Computed values

When w-Al0.75Sc0.25N:(Ca,O) with Ca substituting 4.17% of cations and O substituting 4.17% of anions (fully relaxed, single Al34Sc12Ca2N46O2 SQS) is calculated with r2SCAN, the ε_11^S (static, ⊥ c) is 9.19 and the clamped static relative permittivity along the c axis is 12.46. When wz-GaN with a cation-site In concentration of 33.3% ((0001) film, in-plane biaxial strain -3%, a single quasi-random Ga32In16N48 configuration) is calculated with PBEsol (remark: not checked against measurements), the ε_11^S (static, ⊥ c) is 10.80 and the clamped static relative permittivity along the c axis is 12.26. When Ca/Ta co-substituted wurtzite AlN with cation-site fractions of 25% Ca and 12.5% Ta (fully relaxed, single Al30Ca12Ta6N48 SQS) is calculated with r2SCAN+rVV10, the ε_11^S (static, ⊥ c) is 10.91 and the clamped static relative permittivity along the c axis is 13.77. We ran PBEsol on Zn/Ge co-substituted wurtzite AlN with cation-site fractions of 4.17% Zn and 4.17% Ge (fully relaxed, single Al44Zn2Ge2N48 SQS) and found that its ε_11^S (static, ⊥ c) is 8.46 and its clamped static relative permittivity along the c axis is 9.97.